DFT results

PET-OMat-S (machine-learned potential) run on GaBP2 [I212121] finished: bulk modulus K = 108 GPa
DFT (PBEsol) run on InGaAlSb3 [P3m1] finished: bulk modulus K = 49 GPa
PET-OMAD-S (machine-learned potential) run on YIn2N3 [Immm], on the lattice of YSc2N3 finished: bulk modulus K = 228 GPa
rigid-ion Morse (force field) run on rhombohedral ZnSiO3 (zinc metasilicate) [#155] finished: bulk modulus K = 219 GPa [measured: ZnSiO3 (ilmenite): bulk modulus = 216 GPa (K' assumed 4, static compression XRD)]
PET-MAD-S 1.6 (machine-learned potential) run on monoclinic TlAl3Mg10 [#8] finished: bulk modulus K = 46 GPa
MACE-MPA-0 (machine-learned potential) run on O3-NaCoO2 [R-3m] finished: bulk modulus K = 86 GPa
rev-vdW-DF2 run on Zr2SSe3 [P3m1] finished: bulk modulus K = 36 GPa
r2SCAN meta-GGA run on tetragonal HgZn2SeTe2 [#119] finished: bulk modulus K = 50 GPa
GFN1-xTB (tight binding) run on monoclinic Al3PAs2 [#8] finished: bulk modulus K = 68 GPa
DFT (PBE) run on PtAu [R-3m] finished: bulk modulus K = 178 GPa
DFT (PBE) run on monoclinic ScTaO4 (scandium orthotantalate) [#15] finished: bulk modulus K = 150 GPa
PET-OMAD-S (machine-learned potential) run on MgHfP2 [R-3m] finished: bulk modulus K = 91 GPa
PET-OMAD-S (machine-learned potential) run on orthorhombic Ti2TaHfSi4 [#47] finished: bulk modulus K = 142 GPa
MACE-MPA-0 (machine-learned potential) run on rhombohedral NbTaNa2O6 [#148] finished: bulk modulus K = 134 GPa
MACE-MPA-0 (machine-learned potential) run on tetragonal MoCrC2 [#123] finished: bulk modulus K = 324 GPa
SevenNet-0 (machine-learned potential) run on AgBiTa4O12 [P-1] finished: bulk modulus K = 42 GPa